bare Ru(0001), tricarbonyl(trimethylenemethane)ruthenium adsorbed on a full inhibitor layer of imidazole (bound by imidazole → C3H3N2* + ½ H2; 4.4 per nm²), 1.57 nm² cell by transition-state theory on r2SCAN+rVV10 (remark: not checked against measurements; with estimated vibrations) → Ea(molecular desorption, 250 °C) in the Arrhenius rate law 0.52 eV, base-10 logarithm of the Arrhenius A factor for non-dissociative desorption in s⁻¹ at 250 °C 17.6, log10 k_des (k_des in s⁻¹) for desorption of the intact molecule at 150 °C 11.3, log10 k_des (k_des in s⁻¹) for desorption of the intact molecule at 250 °C 12.5
clean TiN (100) facet, reaction RuCpEt(CO)2 → Ru(C5H5)Et(CO)* + CO* (RuCpEt(CO)2 = dicarbonyl(cyclopentadienyl)(ethyl)ruthenium) at a full inhibitor layer of acetylacetone (enol) (bound by Hacac → C5H7O2* + ½ H2; 3.4 per nm²), cell footprint 1.78 nm² by optB88-vdW//r2SCAN+rVV10 (remark: not checked against measurements; from a constrained structure, not a true saddle; its electronic state is in doubt) → activation energy from the adsorbed state 4.19 eV
hydroxylated m-HfO2(-111) (2.3 terminal OH/nm², 2.3 bridging OH/nm²), MoCl5 adsorbed, cell footprint 1.31 nm² by r2SCAN+rVV10 (remark: includes a rearrangement of the surface) → adsorption-induced dipole moment per cell, positive if its positive end points away from the surface -0.40 e Å, ZPE correction to E_ads 0.04 eV, harmonic-limit adsorption entropy at 250 °C, 1 bar -182 J/(mol K)
NH2/NH3-terminated AlN(0001), with NH2 on 3/4 and NH3 on 1/4 of the topmost Al atoms, reaction N-H* + HfCp(NMe2)3 → N-Hf(C5H5)(NMe2)2* + HNMe2 (HfCp(NMe2)3 = (cyclopentadienyl)tris(dimethylamido)hafnium), cell footprint 1.00 nm² by optB88-vdW//r2SCAN+rVV10 (remark: not checked against measurements; the polar slab has an unscreened field) → net reaction energy with reactants and products at infinite separation -0.08 eV
clean Pt(111), reaction C4H9S* + H2O → BuSH + OH* at a full inhibitor layer of butanethiol (bound by BuSH → C4H9S* + ½ H2; 5.4 per nm²), in-plane cell area 1.67 nm², pressure of the gas 10 Pa by transition-state theory on r2SCAN+rVV10 (remark: this method missed its lab check on layers' densities and losses; the loss may only thin the layer; the reference surface relaxed to a lower form) → log10(r_net / s⁻¹) per site at 150 °C, competing reactions neglected -18.1, log10(r_net / s⁻¹) per site at 250 °C, competing reactions neglected -14.5, log10(r_net / s⁻¹) per site at 350 °C, competing reactions neglected -12.0, log10(r_net / s⁻¹) per site at 450 °C, competing reactions neglected -10.2
clean W(110), Mo(CO)6 adsorbed on a full inhibitor layer of 1-octanethiol (bound by OctSH → C8H17S* + ½ H2; 6.1 per nm²), less one molecule per cell,, cell footprint 1.48 nm² by rev-vdW-DF2//r2SCAN+rVV10 (remark: not checked against measurements) → adsorption energy for molecular (undissociated) adsorption, negative if favorable -0.19 eV
bare amorphous Al2O3, reaction Hf(OtBu)4 → Hf(OtBu)3* + OtBu* (Hf(OtBu)4 = tetrakis(tert-butoxo)hafnium), 1.11 nm² cell by rev-vdW-DF2//r2SCAN+rVV10 (remark: not checked against measurements; one patch of a glass that a learned potential made) → E(adsorbed products) − E(separated reactants) -4.29 eV
clean Ir(111), MoO2Cl2 adsorbed on a full inhibitor layer of aniline (bound by aniline → aniline*; 1.3 per nm²), less one molecule per cell,, cell footprint 1.59 nm² by transition-state theory on rev-vdW-DF2//r2SCAN+rVV10 (remark: not checked against measurements; a better pose may have been missed; with estimated vibrations) → Ea(molecular desorption, 400 °C) in the Arrhenius rate law 2.02 eV, log10 k_des (k_des in s⁻¹) for desorption of the intact molecule at 250 °C -1.6, log10 k_des (k_des in s⁻¹) for desorption of the intact molecule at 400 °C 2.8, log10 k_des (k_des in s⁻¹) for desorption of the intact molecule at 550 °C 5.5
non-crystalline RuO2 skin on Ru(0001) carrying 3.8 OH groups per nm² (native oxide of ruthenium, modelled), tetrakis(dimethylamido)molybdenum adsorbed, cell footprint 1.57 nm² by transition-state theory on rev-vdW-DF2//r2SCAN+rVV10 (remark: not checked against measurements; includes a change of the surface's moments; includes a rearrangement of the surface; its electronic state is in doubt; one patch of a glass that a learned potential made) → Ea(molecular desorption, 250 °C) in the Arrhenius rate law 3.01 eV, log10 k_des (k_des in s⁻¹) for desorption of the intact molecule at 150 °C -14.1, log10 k_des (k_des in s⁻¹) for desorption of the intact molecule at 250 °C -7.2, log10 k_des (k_des in s⁻¹) for desorption of the intact molecule at 350 °C -2.6, log10 k_des (k_des in s⁻¹) for desorption of the intact molecule at 450 °C 0.7
amorphous Si3N4, surface groups: 4.3 NH2/nm² + 4.3 NH/nm², HfCl4 adsorbed on a full inhibitor layer of (3-aminopropyl)triethoxysilane (bound by APTES → SiC9H22NO3* + H*; 1.7 per nm²), less one molecule per cell,, in-plane cell area 1.16 nm², pressure of the gas 10 Pa by transition-state theory on ωB97M-V//r2SCAN+rVV10 (remark: not checked against measurements; one patch of a glass that a learned potential made; the slab has a lower form; with estimated vibrations) → log10(equilibrium coverage) of the molecularly adsorbed species at 250 °C, as a fraction of sites and with reactions neglected 0.0
clean Cu(111), reaction C8H18O3P* → C8H17* + HO3P* at a full inhibitor layer of octylphosphonic acid (bound by OctPO3H2 → PC8H18O3* + ½ H2; 5.4 per nm²), cell footprint 1.48 nm² by rev-vdW-DF2//r2SCAN+rVV10 (remark: r2SCAN+rVV10 missed its lab check on layers' densities and losses; other bonds change too; the products may lie far above their lowest places) → ΔE_rxn to the adsorbed products 2.47 eV
amorphous SiO2 with 4.1 OH per 100 Å² of surface, reaction O-H* + MoCl5 → O-MoCl4* + HCl at a full inhibitor layer of (dimethylamino)dimethyl(octyl)silane (bound by SiMe2(nOct)(NMe2) + H* → SiC10H23* + C2H7N; 2.8 per nm²), cell footprint 1.45 nm² by r2SCAN+rVV10 (remark: not checked against measurements; a higher saddle may lie on the way; an unconfirmed saddle; one patch of a glass that a learned potential made; the slab has a lower form) → apparent barrier (transition state vs. separated reactants) 2.50 eV, activation energy from the adsorbed state 3.33 eV, shift of the transition-state energy by the inhibitor, inhibited less uninhibited surface, each at its best site 2.91 eV
Ge(100)-(2×1), with one H on each dimer atom, reaction Ge-H* + HfCl4 → Ge-HfCl3* + HCl, 1.28 nm² cell by r2SCAN+rVV10 (remark: not checked against measurements) → E(adsorbed products) − E(separated reactants) 0.72 eV, net reaction energy with reactants and products at infinite separation 1.15 eV, by-product desorption energy 0.43 eV
Mo native oxide, modeled as a-MoO3 with 4.1 OH/nm², H2O adsorbed on a full inhibitor layer of butylphosphonic acid (bound by BuPO3H2 + OH* → PC4H10O3* + H2O; 3.4 per nm²), in-plane cell area 1.46 nm², pressure of the gas 10 Pa by transition-state theory on optB88-vdW//r2SCAN+rVV10 (remark: r2SCAN+rVV10 missed its lab check on layers' densities and losses; one patch of a glass that a learned potential made) → log10(equilibrium coverage) of the molecularly adsorbed species at 250 °C, as a fraction of sites and with reactions neglected -7.2
Cl/Si(100)-(2×1) at one Cl per dimer atom, reaction MoOCl4 → MoOCl4 (which only trades Cl with the surface, and is left with no bond to it), cell footprint 1.18 nm² by rev-vdW-DF2//r2SCAN+rVV10 (remark: not checked against measurements; a product has no bond to the surface, and might desorb) → E(adsorbed products) − E(separated reactants) -0.27 eV
Si0.5Ge0.5(100)-(2×1), with one Cl on each dimer atom, reaction Cl* + Si3H8 → SiH3* + SiH2(SiH3)Cl, 1.22 nm² cell by HSE06-D3(BJ)//r2SCAN+rVV10 (remark: not checked against measurements; one random arrangement of the alloy) → E(adsorbed products) − E(separated reactants) -0.92 eV, net reaction energy with reactants and products at infinite separation -0.67 eV, by-product desorption energy 0.25 eV
amorphous TiO2 with 4.1 OH per nm², carrying the product of O-H* + MoO2Br2 → O-MoO2Br* + HBr, H2 adsorbed, 1.46 nm² cell by HSE06-D3(BJ)//r2SCAN+rVV10 (remark: not checked against measurements; one patch of a glass that a learned potential made; the precursor's own reaction is doubtful) → adsorption energy for molecular (undissociated) adsorption, negative if favorable -0.12 eV
hydroxylated m-ZrO2(-111) surface (4.5 bridging OH/nm²), reaction O-H* + Ru(EtCp)(dmpd) → O-Ru(dmpd)* + EtCpH (Ru(EtCp)(dmpd) = (2,4-dimethylpentadienyl)(ethylcyclopentadienyl)ruthenium), cell footprint 1.33 nm² by rev-vdW-DF2//r2SCAN+rVV10 (remark: not checked against measurements) → E(adsorbed products) − E(separated reactants) 0.20 eV, net reaction energy with reactants and products at infinite separation 1.70 eV, by-product desorption energy 1.49 eV
hydroxylated rutile SnO2(110), with 4.7 terminal OH and 4.7 bridging OH per nm², bis(cyclopentadienyl)ruthenium adsorbed, cell footprint 1.29 nm² by r2SCAN+rVV10 (remark: an electron probably moves on adsorption; sensitive to the slab's thickness) → adsorption-induced dipole moment per cell, positive if its positive end points away from the surface 0.30 e Å, ZPE correction to E_ads 0.02 eV, harmonic-limit adsorption entropy at 250 °C, 1 bar -162 J/(mol K)
amorphous Ta2O5 with 4.7 OH per nm², carrying the product of Ru(PhEt)(Et-chd) → RuC8H12* + C8H10* (and then C8H10 leaves to the gas), reaction Ru(Et-chd)* + H2 → RuH(Et-chd·H)*, cell footprint 1.27 nm² by HSE06-D3(BJ)//r2SCAN+rVV10 (remark: not checked against measurements; a barrierless path may exist; a lower path may exist; includes a rearrangement of the surface; one patch of a glass that a learned potential made; the precursor's own reaction is doubtful; the slab has a lower form) → activation energy from the adsorbed state 0.85 eV
pristine cubic TaN(100), distorted, reaction BuSH → SH* + C4H9* (BuSH = butanethiol), cell footprint 1.54 nm² by RPBE//r2SCAN+rVV10 (remark: not checked against measurements; a structure isn't fully relaxed; its electronic state is in doubt; the ideal slab's distortion is peculiar to this cell) → ΔE_rxn (separated reactants → adsorbed products, surface annealed) -1.14 eV
bare W2N(001) (tetragonal, β-Mo2N-type), MoCl5 adsorbed, in-plane cell area 1.46 nm², pressure of the gas 10 Pa by transition-state theory on r2SCAN+rVV10 (remark: not checked against measurements; the slab has a lower form) → log10(equilibrium coverage) of the molecularly adsorbed species at 250 °C, as a fraction of sites and with reactions neglected 0.0
clean Rh(111), inhibitor layer of (dimethylamino)trimethylsilane (bound by SiMe3(NMe2) → SiC5H14N* + ½ H2), cell footprint 0.99 nm² by RPBE//r2SCAN+rVV10 (remark: r2SCAN+rVV10 missed its lab check on layers' densities and losses; its electronic state is in doubt) → full-layer coverage, until sites run out or further molecules gain over 1.0 eV less than the first 1.0 molecules per nm²
clean Mo(110), MoO2Cl2 adsorbed on a full inhibitor layer of phenylphosphonic acid (bound by PhPO3H2 → PC6H6O3* + ½ H2; 2.0 per nm²), cell footprint 1.54 nm² by transition-state theory on r2SCAN+rVV10 (remark: not checked against measurements; with estimated vibrations) → Ea(molecular desorption, 400 °C) in the Arrhenius rate law 2.50 eV, base-10 logarithm of the Arrhenius A factor for non-dissociative desorption in s⁻¹ at 400 °C 18.2, log10 k_des (k_des in s⁻¹) for desorption of the intact molecule at 250 °C -6.0, log10 k_des (k_des in s⁻¹) for desorption of the intact molecule at 400 °C -0.6, log10 k_des (k_des in s⁻¹) for desorption of the intact molecule at 550 °C 2.8